With LDA (SIESTA, unrelaxed, minimal basis), we obtain for the Ru (10-11) GB with S at both interstitial site 1 and the small-volume substitutional site a specific resistance of 0.6019 fΩ m². With LDA (SIESTA, on a learned potential's structure, single-ζ), we obtain for a Σ5(310) grain boundary in molybdenum with sulfur atoms occupying interstices 1 and 2 a specific resistance of 1.726 fΩ m². With LDA (CP2K, on a learned potential's structure), we obtain for the Ru (31-40) GB with a vacancy at the compressed site a specific resistance of 0.7984 fΩ m². Calculations on a Σ19(116) grain boundary in Cu with S in hole 1 and S for its roomy atom and its tight atom taken out with LDA (SIESTA, on a learned potential's structure, single-ζ, transmission mesh ang: 180) yield a specific resistance of 0.5867 fΩ m². Calculations on a Σ13(510) grain boundary in Mo with its tight atom taken out with r2SCAN (our DFT code, on a learned potential's structure) yield a specific resistance of 0.5633 fΩ m².